Computed values

* Mg5Au (R32), (10-10) surface, 9.3 Å film: LDA (remark: doubtful: it includes the strain energy of another functional's geometry) specific surface energy 0.92 J m⁻²
* AgAl (R-3m, rhombohedral), (11-20) surface, 10.2 Å thick: PBE (remark: doubtful: it includes the strain energy of another functional's geometry) specific surface energy 0.80 J m⁻²
* TaNbN (P4/nmm), (100) surface, 7.8 Å film: MACE-MPA-0 (machine-learned potential) specific surface energy 2.08 J m⁻²
* Fe2Si (I4/mmm, tetragonal), (001) surface, 8.8 Å thick: PBEsol specific surface energy 3.16 J m⁻²
* CoPtAl2 (Pmc21), (010) surface, 20.6 Å film: r2SCAN (remark: doubtful: it includes the strain energy of another functional's geometry) specific surface energy 2.07 J m⁻²
* rocksalt TiC, (110) surface, 4.6 Å thick: PBE (remark: doubtful: it includes the strain energy of another functional's geometry) specific surface energy 3.69 J m⁻²; vs observed: TiC (Fm-3m): mean surface energy 1.19 J/m² (face)
* Al2In2BP5 (Cm, monoclinic), (010) surface, 5.8 Å thick: r2SCAN specific surface energy 0.84 J m⁻²
* TiNbGa2 (Pmmm, orthorhombic), (110) surface, 6.8 Å thick: LDA specific surface energy 1.86 J m⁻²
* GaAlAsSb (P3m1), (11-20) surface, 8.5 Å film: r2SCAN+D3(BJ) (remark: doubtful: it includes the strain energy of another functional's geometry) specific surface energy 0.63 J m⁻²
* Si3C2Ge (I-4m2, tetragonal), (100) surface, 4.9 Å thick: PBE (remark: doubtful: it includes the strain energy of another functional's geometry) specific surface energy 1.38 J m⁻²
* orthorhombic Mo2C, (001) surface, 7.8 Å thick: MACE-MPA-0 (machine-learned potential) specific surface energy 3.24 J m⁻²
* NiAs-type PtSn (P6_3/mmc, hexagonal), (10-10) surface, 10.7 Å thick: PET-OMat-S (machine-learned potential) specific surface energy 0.77 J m⁻²
* TiNbSi2 (Immm, orthorhombic), (100) surface, 7.1 Å thick: PW91 (remark: doubtful: it includes the strain energy of another functional's geometry) specific surface energy 1.86 J m⁻²
* BiSI (Pnma), (010) surface, 4.2 Å film: PW91 (remark: doubtful: it includes the strain energy of another functional's geometry) specific surface energy 0.13 J m⁻²
* tetragonal CsO2 (I4/mmm, tetragonal), (100) surface, 8.9 Å thick: optB86b-vdW (remark: doubtful: it includes the strain energy of another functional's geometry) specific surface energy 0.31 J m⁻²
* CoNiGeSi (P2_1/m, monoclinic), (010) surface, 6.5 Å thick: PBE specific surface energy 1.75 J m⁻²
* Ba2SnPbO6 (I4/m, tetragonal), (100) surface, 5.9 Å thick: SevenNet-l3i5 (machine-learned potential) specific surface energy 0.69 J m⁻²
* BaFe2S4 (I4/m), (100) surface, 7.3 Å film: r2SCAN (remark: doubtful: it includes the strain energy of another functional's geometry) specific surface energy 0.24 J m⁻²
* In2AlPSb2 (Imm2, orthorhombic), (010) surface, 4.4 Å thick: MACE-MPA-0 (machine-learned potential) specific surface energy 0.40 J m⁻²
* Zr4CuHg (P4/mmm, tetragonal), (101) surface, 6.2 Å thick: SevenNet-l3i5 (machine-learned potential) specific surface energy 1.14 J m⁻²
* TiGeSi (C2/c), (001) surface, 6.5 Å film: MACE-MPA-0 (machine-learned potential) specific surface energy 1.48 J m⁻²
* Sc2O3 (P-3m1, trigonal), (0001) surface, 11.1 Å thick: PBE (remark: doubtful: it includes the strain energy of another functional's geometry) specific surface energy 0.39 J m⁻²
* NaLiSe (F-43m, cubic), (110) surface, 9.2 Å thick: SevenNet-l3i5 (machine-learned potential) (remark: doubtful: the cells may differ in a second way, such as a distortion that only some of them made, so their differences needn't come from the stated change) specific surface energy 0.29 J m⁻²
* SnSiO4 (P-42_1m, tetragonal), (100) surface, 8.9 Å thick: MACE-MPA-0 (machine-learned potential) specific surface energy 0.84 J m⁻²
* Ti4C3N (R-3m, rhombohedral), (11-20) surface, 6.0 Å thick: PET-OMAD-S (machine-learned potential) specific surface energy 3.63 J m⁻²
* Mg3HgSTe3 (P3m1), (11-20) surface, 4.5 Å film: PET-MAD-S 1.6 (machine-learned potential) specific surface energy 0.25 J m⁻²
* Ru3Rh (Cmcm), (001) surface, 4.3 Å film: LDA (remark: doubtful: it includes the strain energy of another functional's geometry) specific surface energy 2.99 J m⁻²
* Li2HfO3 (C2/m, monoclinic), (100) surface, 9.3 Å thick: LDA specific surface energy 0.72 J m⁻²
* geikielite (MgTiO3) (R-3), (0001) surface, 18.5 Å film: PET-OMAD-S (machine-learned potential) specific surface energy 1.11 J m⁻²
* Pb3Cd2Se5 (C2/m, monoclinic), (010) surface, 9.0 Å thick: PET-MAD-S 1.6 (machine-learned potential) specific surface energy 0.26 J m⁻²
* IrMn (P4/mmm, tetragonal), (110) surface, 9.2 Å thick: LDA (remark: doubtful) specific surface energy 3.72 J m⁻²
* CoCu2 (P-3m1, trigonal), (0001) surface, 19.0 Å thick: PBEsol (remark: doubtful: it includes the strain energy of another functional's geometry) specific surface energy 1.74 J m⁻²